Simulation summary

Boltzmann equation in PET-MAD, on a structure that the potential relaxed and DFT didn't gives ZnIn3SnP5 (C222) (temperature: 300) a phonon MFP at 50% of cumulative κL at 300 K from the Boltzmann transport equation with an MLIP of 347.6 nm, a lattice thermal conductivity along the a axis at 300 K from the Boltzmann transport equation with a machine learning interatomic potential of 25.88 W/m·K, a lattice thermal conductivity along the b axis at 300 K from the Boltzmann transport equation with a machine-learning potential of 31.05 W/m·K and a lattice thermal conductivity along the c axis at 300 K (BTE, MLIP) of 30.47 W/m·K.